Computed values

## Na4CoO4 (space group P-1), (110) surface, ending in Na over O, from the bulk band edges
HSE06 results
ionization energy: 5.04 eV

## YAgSn2Se4 (space group P2/m), (100) surface, ending in half a plane of AgSn over 2 Se, from the bulk band edges
r²SCAN+rVV10 results
ionization energy: 3.94 eV

## Sm2Ta2O7Cl2 (space group C2/m), (010) surface, ending in Sm2Ta2O7Cl2 over Sm2Ta2O7Cl2, from the bulk band edges
HSE06 results
remark: 4f levels left out
ionization energy: 7.39 eV

## rhombohedral CaY₂ZrO₆ (space group R3), (112̄0) face, terminated by O over 2 O, from the bulk band edges
r2SCAN results
ionization energy: 6.48 eV